Task: estimate the r2SCAN+rVV10 result for Y3InSe6 [No. 36].
Answer: net magnetic moment μ 0.00 Bohr magnetons per atom